Sr2Ir3Ga9 intermetallic (space group C2/c) was studied in r2SCAN, where its field gradient Vzz (Sr) equals -0.83 ×10²¹ V/m², its field gradient's asymmetry (Sr) equals 0.69, its quadrupole coupling size (Sr) equals 6.14 MHz and its highest NQR line (Sr) equals 0.983 MHz.
Within r2SCAN, Sc3Rh2In intermetallic (space group P4/mmm) is found to have a field gradient Vzz (Rh) of 3.13 ×10²¹ V/m², a field gradient's asymmetry (Rh) of 0.00, a field gradient Vzz (In) of -8.41 ×10²¹ V/m², a field gradient's asymmetry (In) of 0.00, a quadrupole coupling size (In) of 157 MHz and a highest NQR line (In) of 26.2 MHz.
Within r2SCAN, Sc2Mn3 (space group Cmce) is found to have a field gradient Vzz (Sc) of -1.30 ×10²¹ V/m², a field gradient's asymmetry (Sc) of 0.25, a quadrupole coupling size (Sc) of 6.94 MHz and a highest NQR line (Sc) of 1.48 MHz.
La2Mg3Co2 intermetallic (space group C2/m) was studied in r2SCAN, where its field gradient Vzz (La) equals 2.96 ×10²¹ V/m², its field gradient's asymmetry (La) equals 0.94, its quadrupole coupling size (La) equals 14.8 MHz, its highest NQR line (La) equals 2.86 MHz, its field gradient Vzz (Co) equals -2.62 ×10²¹ V/m² and its field gradient's asymmetry (Co) equals 0.59.